## SiGe (Ama2, #40), +1.5% shear strain between [001] and [010]
DFT (LDA) results
ΔE vs. the undeformed cell: 1.074 meV/atom
τ_shear: 1.113 GPa

## HfZrO4 (P-4m2, #115), -0.5% biaxial strain in the (001) plane
DFT-PBE results
ΔE vs. the undeformed cell: 1.117 meV/atom
mean in-plane stress (negative in compression): -2.784 GPa

## KCr3O8 (C2/m, #12), -1% uniaxial strain along [001]
CHGNet 0.3.0 (machine-learned potential) results
ΔE vs. the undeformed cell: 0.111 meV/atom
axial stress under uniaxial loading (tensile positive): -0.227 GPa

## TaVMoO8 (Cm, #8), +2% uniaxial strain along [001]
PET-OMat-S (machine-learned potential) results
ΔE vs. the undeformed cell: 1.389 meV/atom
axial stress under uniaxial loading (tensile positive): 1.461 GPa

## LaCu2In (Fm-3m), -3% uniaxial strain along [111]
PET-OMat-S (machine-learned potential) results
ΔE vs. the undeformed cell: 3.588 meV/atom
axial stress under uniaxial loading (tensile positive): -2.184 GPa

## BaCaSn2O6 (P4/mmm, #123), -2.4% biaxial strain in the (001) plane
rigid-ion Morse (force field) results
ΔE vs. the undeformed cell: 17.04 meV/atom
mean in-plane stress (negative in compression): -8.896 GPa

## FePtPdNi (Pmm2), +2.4% biaxial strain in the (001) plane
MACE-MPA-0 (machine-learned potential) results
ΔE vs. the undeformed cell: 11.30 meV/atom
mean in-plane stress (negative in compression): 5.166 GPa

## Hf2NbTi2C5 (Imm2, #44), -1% biaxial strain in the (001) plane
PET-OMat-S (machine-learned potential) results
ΔE vs. the undeformed cell: 3.902 meV/atom
mean in-plane stress (negative in compression): -5.548 GPa

## Fe6CoNi5 (P4/mmm, #123), +3% biaxial strain in the (001) plane, other dimensions held
MACE-MPA-0 (machine-learned potential) results
ΔE vs. the undeformed cell: 21.11 meV/atom
mean in-plane stress (negative in compression): 9.120 GPa

## HfZr3N4 (Cmmm), -0.8% biaxial strain in the (010) plane
PET-OMat-S (machine-learned potential) results
ΔE vs. the undeformed cell: 2.751 meV/atom
mean in-plane stress (negative in compression): -4.671 GPa

## HfPtSi (F-43m, #216), +1% uniaxial strain along [001]
LAK results
ΔE vs. the undeformed cell: 0.853 meV/atom
axial stress under uniaxial loading (tensile positive): 1.467 GPa

## In3Ga2AlN6 (Cm, #8), +1% uniaxial strain along [001], other dimensions held
GFN1-xTB (tight binding) results
ΔE vs. the undeformed cell: 0.601 meV/atom
axial stress under uniaxial loading (tensile positive): 1.298 GPa

## Sr3Zr3Co2Ni2 (Cm), +1% biaxial strain in the (100) plane, other dimensions held
PET-OMat-S (machine-learned potential) results
ΔE vs. the undeformed cell: 1.361 meV/atom
mean in-plane stress (negative in compression): 0.865 GPa

## Sn2Ge2SeTe3 (Cm, #8), -0.8% uniaxial strain along [001]
PET-OMat-S (machine-learned potential) results
ΔE vs. the undeformed cell: 0.172 meV/atom
axial stress under uniaxial loading (tensile positive): -0.232 GPa

## V2O2ClBr, 2D sheet, +2.4% biaxial strain in its plane
DFT-PBEsol results
remark: doubtful: it includes the strain energy of another functional's geometry
ΔE vs. the undeformed cell: 12.55 meV/atom

## CdZrCSe (P3m1, #156), -1% uniaxial strain along [0001]
PBE+D2 results
ΔE vs. the undeformed cell: 0.541 meV/atom
axial stress under uniaxial loading (tensile positive): -0.756 GPa

## Li2GeWO6 (R-3), +3.6% biaxial strain in the (10-10) plane, other dimensions held
PET-OMat-S (machine-learned potential) results
ΔE vs. the undeformed cell: 29.83 meV/atom
mean in-plane stress (negative in compression): 12.38 GPa

## KSbSe2 (P2/c, #13), +3% uniaxial strain along [001]
PET-OMat-S (machine-learned potential) results
ΔE vs. the undeformed cell: 3.118 meV/atom
axial stress under uniaxial loading (tensile positive): 0.929 GPa

## In2PAs (Pmn2_1, #31), -1% uniaxial strain along [100]
GFN1-xTB (tight binding) results
ΔE vs. the undeformed cell: 0.478 meV/atom
axial stress under uniaxial loading (tensile positive): -0.542 GPa

## Mg5In (P-62m, #189), +1.5% uniaxial strain along [0001], other dimensions held
DFT (LDA) results
ΔE vs. the undeformed cell: 0.989 meV/atom
axial stress under uniaxial loading (tensile positive): 0.836 GPa

## ScAlN2 (P4/mmm), -0.8% biaxial strain in the (100) plane
DFT-PBEsol results
ΔE vs. the undeformed cell: 2.177 meV/atom
mean in-plane stress (negative in compression): -4.436 GPa

## rhombohedral KAsF6 (R-3, #148), +3% uniaxial strain along [11-20]
DFT-PBE results
ΔE vs. the undeformed cell: 0.112 meV/atom
axial stress under uniaxial loading (tensile positive): 0.407 GPa

## InGa3TeSe3 (P3m1, #156), +3% uniaxial strain along [11-20]
r²SCAN+D4 results
ΔE vs. the undeformed cell: 5.507 meV/atom
axial stress under uniaxial loading (tensile positive): 2.095 GPa

## Ni2GaAs (Pmc2_1, #26), -1% biaxial strain in the (001) plane
MACE-MPA-0 (machine-learned potential) results
ΔE vs. the undeformed cell: 0.988 meV/atom
mean in-plane stress (negative in compression): -1.137 GPa

## Hf2ZrTiO8 (P-42m, #111), -3% uniaxial strain along [110], other dimensions held
MACE-MPA-0 (machine-learned potential) results
ΔE vs. the undeformed cell: 8.454 meV/atom
axial stress under uniaxial loading (tensile positive): -8.425 GPa

## Ge3Si3N8 (P-6, #174), +1% biaxial strain in the (0001) plane
PET-OMat-S+D3(BJ) (machine-learned potential) results
ΔE vs. the undeformed cell: 3.139 meV/atom
mean in-plane stress (negative in compression): 4.422 GPa

## NaGe2N3 (Cmc2_1, #36), -2.25% uniaxial strain along [010], other dimensions held
DFT-PBE results
ΔE vs. the undeformed cell: 4.801 meV/atom
axial stress under uniaxial loading (tensile positive): -5.505 GPa

## CaZrCo4Si4 (C2/m, #12), -2.25% uniaxial strain along [010], other dimensions held
DFT-PBEsol results
ΔE vs. the undeformed cell: 6.291 meV/atom
axial stress under uniaxial loading (tensile positive): -6.366 GPa

## pyrochlore Bi2Sn2O7 (Fd-3m), +1.5% biaxial strain in the (001) plane
PET-OMat-S (machine-learned potential) results
ΔE vs. the undeformed cell: 5.179 meV/atom
mean in-plane stress (negative in compression): 3.869 GPa

## CaCdS2O8 (Amm2, #38), -1.2% uniaxial strain along [100]
DFT-PBEsol results
ΔE vs. the undeformed cell: 1.026 meV/atom
axial stress under uniaxial loading (tensile positive): -1.910 GPa

## PtNi3SiGe3 (Pm, #6), -2.4% uniaxial strain along [001], other dimensions held
SevenNet-0 (machine-learned potential) results
ΔE vs. the undeformed cell: 3.984 meV/atom
axial stress under uniaxial loading (tensile positive): -3.857 GPa

## Ta4Co6RhCu (Cm, #8), -0.8% biaxial strain in the (100) plane
SevenNet-l3i5 (machine-learned potential) results
ΔE vs. the undeformed cell: 1.485 meV/atom
mean in-plane stress (negative in compression): -2.285 GPa